Calculated properties

With r²SCAN + SOC, we obtain for orthorhombic ordered Mg₀.₅Zn₀.₅O (Pmc2₁, no. 26) a VB spin splitting of 0.00 meV, a linear-in-k valence-band spin-splitting parameter of 0.05 eV Å and a spin splitting of the conduction band of 0.00 meV.

With r²SCAN + SOC, we obtain for KTl2Zn2F7 (I4/mmm) a VB spin splitting of 0.00 meV, a linear-in-k valence-band spin-splitting parameter of 0.00 eV Å, a spin splitting of the conduction band of 0.00 meV and a spin-splitting coefficient α_CB of 0.00 eV Å.

With r²SCAN + SOC, we obtain for C15H17AuBrN5 (P-1) a VB spin splitting of 0.00 meV, a linear-in-k valence-band spin-splitting parameter of 0.00 eV Å, a spin splitting of the conduction band of 0.00 meV and a spin-splitting coefficient α_CB of 0.00 eV Å.

Calculations on trigonal PbTlSbCl₆ (P3̄1c, no. 163) with r²SCAN + SOC yield a VB spin splitting of 0.00 meV, a linear-in-k valence-band spin-splitting parameter of 0.00 eV Å, a spin splitting of the conduction band of 0.00 meV and a spin-splitting coefficient α_CB of 0.00 eV Å.

Calculations on TlSO3Cl (R-3m) with r²SCAN + SOC yield a VB spin splitting of 0.00 meV, a linear-in-k valence-band spin-splitting parameter of 0.00 eV Å, a spin splitting of the conduction band of 0.00 meV and a spin-splitting coefficient α_CB of 0.00 eV Å.

Calculations on monoclinic Pb₂K₂Te₂Se (C2/m, no. 12) with r²SCAN + SOC yield a VB spin splitting of 0.00 meV, a linear-in-k valence-band spin-splitting parameter of 0.00 eV Å, a spin splitting of the conduction band of 0.00 meV and a spin-splitting coefficient α_CB of 0.00 eV Å.

Calculations on rhombohedral Pb₃I₄Br₂ (R3̄m, no. 166) with r²SCAN + SOC yield a VB spin splitting of 0.00 meV, a linear-in-k valence-band spin-splitting parameter of 0.00 eV Å, a spin splitting of the conduction band of 0.00 meV and a spin-splitting coefficient α_CB of 0.00 eV Å.

With r²SCAN + SOC, we obtain for triclinic C₁₆H₂₀N₆O₈Zn (P1̄, no. 2) a VB spin splitting of 0.00 meV, a linear-in-k valence-band spin-splitting parameter of 0.00 eV Å, a spin splitting of the conduction band of 0.00 meV and a spin-splitting coefficient α_CB of 0.00 eV Å.

With r²SCAN + SOC, we obtain for monoclinic CuK₂HCl₆ (P2₁/c, no. 14) a VB spin splitting of 0.00 meV, a linear-in-k valence-band spin-splitting parameter of 0.00 eV Å, a spin splitting of the conduction band of 0.00 meV and a spin-splitting coefficient α_CB of 0.00 eV Å.

Calculations on Fr3Ge2Cl7 (I4/mmm) with r²SCAN + SOC yield a VB spin splitting of 0.00 meV, a linear-in-k valence-band spin-splitting parameter of 0.00 eV Å, a spin splitting of the conduction band of 0.00 meV and a spin-splitting coefficient α_CB of 0.00 eV Å.

Calculations on triclinic C₇H₄O₂ClF (P1̄, no. 2) with r²SCAN + SOC yield a VB spin splitting of 0.00 meV, a linear-in-k valence-band spin-splitting parameter of 0.00 eV Å, a spin splitting of the conduction band of 0.00 meV and a spin-splitting coefficient α_CB of 0.00 eV Å.

With r²SCAN + SOC, we obtain for monoclinic Pb₂BaO₂S (P2₁/m, no. 11) a VB spin splitting of 0.00 meV, a linear-in-k valence-band spin-splitting parameter of 0.00 eV Å, a spin splitting of the conduction band of 0.00 meV and a spin-splitting coefficient α_CB of 0.00 eV Å.

Calculations on monoclinic AgNaKBr₃ (P2₁/m, no. 11) with r²SCAN + SOC yield a VB spin splitting of 0.00 meV, a linear-in-k valence-band spin-splitting parameter of 0.00 eV Å, a spin splitting of the conduction band of 0.00 meV and a spin-splitting coefficient α_CB of 0.00 eV Å.

With r²SCAN + SOC, we obtain for trigonal ScZnRbCl₆ (P3̄1c, no. 163) a VB spin splitting of 0.00 meV, a linear-in-k valence-band spin-splitting parameter of 0.00 eV Å, a spin splitting of the conduction band of 0.00 meV and a spin-splitting coefficient α_CB of 0.00 eV Å.

Calculations on monoclinic C₁₄H₁₆N₂O₆Zn (P2₁/c, no. 14) with r²SCAN + SOC yield a VB spin splitting of 0.00 meV, a linear-in-k valence-band spin-splitting parameter of 0.00 eV Å, a spin splitting of the conduction band of 0.00 meV and a spin-splitting coefficient α_CB of 0.00 eV Å.

Calculations on monoclinic AlCsTe₂ (C2/c, no. 15) with r²SCAN + SOC yield a VB spin splitting of 0.00 meV, a linear-in-k valence-band spin-splitting parameter of 0.00 eV Å, a spin splitting of the conduction band of 0.00 meV and a spin-splitting coefficient α_CB of 0.00 eV Å.

Calculations on orthorhombic TiSrO₃ (Imma, no. 74) with r²SCAN + SOC yield a VB spin splitting of 0.00 meV, a linear-in-k valence-band spin-splitting parameter of 0.00 eV Å, a spin splitting of the conduction band of 0.00 meV and a spin-splitting coefficient α_CB of 0.00 eV Å.

With r²SCAN + SOC, we obtain for α-cristobalite BeF₂ a VB spin splitting of 0.00 meV and a spin splitting of the conduction band of 0.00 meV.

With r²SCAN + SOC, we obtain for BiMgO(AsO4) (P-1) a VB spin splitting of 0.00 meV, a linear-in-k valence-band spin-splitting parameter of 0.00 eV Å, a spin splitting of the conduction band of 0.00 meV and a spin-splitting coefficient α_CB of 0.00 eV Å.

With r²SCAN + SOC, we obtain for C14H24Cl2N4O10 (P-1) a VB spin splitting of 0.00 meV, a linear-in-k valence-band spin-splitting parameter of 0.00 eV Å, a spin splitting of the conduction band of 0.00 meV and a spin-splitting coefficient α_CB of 0.00 eV Å.

Calculations on monoclinic CaNaBrCl₂ (P2₁/m, no. 11) with r²SCAN + SOC yield a VB spin splitting of 0.00 meV, a linear-in-k valence-band spin-splitting parameter of 0.00 eV Å, a spin splitting of the conduction band of 0.00 meV and a spin-splitting coefficient α_CB of 0.00 eV Å.

With r²SCAN + SOC, we obtain for monoclinic CePbCs₂Se₄ (P2/m, no. 10) a VB spin splitting of 0.00 meV, a linear-in-k valence-band spin-splitting parameter of 0.00 eV Å, a spin splitting of the conduction band of 0.00 meV and a spin-splitting coefficient α_CB of 0.00 eV Å.

With r²SCAN + SOC, we obtain for trigonal Ta₂YK₃O₈ (P3̄m1, no. 164) a VB spin splitting of 0.00 meV, a linear-in-k valence-band spin-splitting parameter of 0.00 eV Å, a spin splitting of the conduction band of 0.00 meV and a spin-splitting coefficient α_CB of 0.00 eV Å.

Calculations on monoclinic BiCaCsO₃ (P2₁/m, no. 11) with r²SCAN + SOC yield a VB spin splitting of 0.00 meV, a linear-in-k valence-band spin-splitting parameter of 0.00 eV Å, a spin splitting of the conduction band of 0.00 meV and a spin-splitting coefficient α_CB of 0.00 eV Å.